Simulation summary

C in Fd-3m, no. 227, substitutional Al complexed with substitutional Be, charge 0, spin 1/2, about Cs symmetry, nucleus: C with 3 C at 1.51 to 1.58 Å, 1 Be at 1.64 Å and 1 Al at 2.17 Å, 4.11 Å from the atom with the most spin by r²SCAN on HSE06 geometries (remark: in a test radical the isotropic part was over 25% off the all-electron value) => isotropic HFCC for ¹³C 10.7 MHz, anisotropic ¹³C HFC A_aniso (A∥ = A_iso + 2A_aniso) 4.76 MHz
4H-SiC in P6_3mc, no. 186, As on the Si site complexed with Mg on the Si site, 4H polytype, charge +1, spin 1, on the hexagonal site of Si and the quasi-cubic site of Si, about Cs symmetry, nucleus: C with 4 Si at 1.88 to 1.89 Å, 2.88 Å from the atom with the most spin, mean of 2 alike by PBEsol on HSE06 geometries => isotropic HFCC for ¹³C 5.09 MHz, anisotropic ¹³C HFC A_aniso (A∥ = A_iso + 2A_aniso) 3.12 MHz, net spin within the atom's Voronoi cell 0.060 electrons